Calculated properties

Q: What does PET-OMat-S (machine-learned potential) give for a sheet of HfZrBi2Br2 (+1.5% biaxial strain in its plane)?
A: The energy relative to the unstrained cell is 2.413 meV/atom and the mean in-plane stress, positive in tension is 0.620 N/m.

Q: What does DFT-PBEsol give for NaSb (#14) (-1.6% biaxial strain in the (100) plane)?
A: The hole mass (harmonic mean over directions) is 0.667 m_e, the energy relative to the unstrained cell is 2.279 meV/atom and the mean in-plane stress, positive in tension is -0.795 GPa.

Task: estimate the PBE+D3(BJ) result for W₃NbS₈ (#187) (+1.5% biaxial strain in the (0001) plane) (remark: doubtful).
Answer: density of states within about 0.4 eV of the Fermi level 0.188 states/eV per atom

Q: What does PBEsol+D3 give for AlBiO₃ (#148) (+2.4% biaxial strain in the (0001) plane) (remark: doubtful: it relaxed to a cell whose proportions differ from the given one's by over 8%)?
A: The energy relative to the unstrained cell is 6.757 meV/atom and the mean in-plane stress, positive in tension is 3.393 GPa.